Computed values

PBEsol + transition-state theory with r²SCAN vibrations run on CaSi in Cmcm, Si-rich by 0.2 at.% (remark: the same calculation in r2SCAN missed its lab check on diffusion in compounds; a lower path may exist) finished: Arrhenius activation energy of the a-axis mass-transport diffusion coefficient of complete formula units (not a tracer coefficient) at 300 °C = 1.78 eV, log10[D_f.u. (cm² s⁻¹)] for net mass transport, not tracer diffusion, at 100 °C, ∥ a = -26.8, log10[D_f.u. (cm² s⁻¹)] for net mass transport, not tracer diffusion, at 300 °C, ∥ a = -18.3, log10[D_f.u. (cm² s⁻¹)] for net mass transport, not tracer diffusion, at 400 °C, ∥ a = -16.0
r²SCAN + transition-state theory with r²SCAN vibrations run on HfSi in Pnma, Si-rich by 0.2 at.% (remark: this method missed its lab check on diffusion in compounds; a lower path may exist) finished: Arrhenius activation energy of the a-axis mass-transport diffusion coefficient of complete formula units (not a tracer coefficient) at 300 °C = 4.19 eV, log10[D_f.u. (cm² s⁻¹)] for net mass transport, not tracer diffusion, at 100 °C, ∥ a = -60.4, log10[D_f.u. (cm² s⁻¹)] for net mass transport, not tracer diffusion, at 300 °C, ∥ a = -40.7, log10[D_f.u. (cm² s⁻¹)] for net mass transport, not tracer diffusion, at 400 °C, ∥ a = -35.2, D_0 for net transport of whole formula units (not tracer), ∥ a = 0.0002 cm²/s, V_a of D_f.u. parallel to the a-axis (net-transport diffusivity of whole formula units, not tracer) = 1.27 atomic volumes
RPBE + transition-state theory with r²SCAN vibrations run on Al3Os2 in I4/mmm, Al-rich by 0.2 at.% (remark: the same calculation in r2SCAN missed its lab check on diffusion in compounds; a lower path may exist; uses lower magnetic states in which it wasn't relaxed) finished: activation energy for net-transport (non-tracer) diffusion of whole formula units in the basal plane at 300 °C = 3.34 eV, base-10 logarithm of the in-plane (basal) formula-unit diffusion coefficient for net, non-tracer transport, in cm²/s, at 100 °C = -46.5, base-10 logarithm of the in-plane (basal) formula-unit diffusion coefficient for net, non-tracer transport, in cm²/s, at 300 °C = -31.6, base-10 logarithm of the in-plane (basal) formula-unit diffusion coefficient for net, non-tracer transport, in cm²/s, at 400 °C = -27.1
PBEsol + transition-state theory with r²SCAN vibrations run on Pt2Si in I4/mmm, Si-rich by 0.2 at.% (remark: the same calculation in r2SCAN missed its lab check on diffusion in compounds; a lower path may exist) finished: local Arrhenius slope −k_B ∂ln D/∂(1/T) at 300 °C for net-transport, non-tracer D of whole formula units along c = 2.33 eV, base-10 logarithm of the formula-unit diffusion coefficient for net, non-tracer transport parallel to c, in cm²/s, at 100 °C = -32.7, base-10 logarithm of the formula-unit diffusion coefficient for net, non-tracer transport parallel to c, in cm²/s, at 300 °C = -22.0, base-10 logarithm of the formula-unit diffusion coefficient for net, non-tracer transport parallel to c, in cm²/s, at 400 °C = -19.0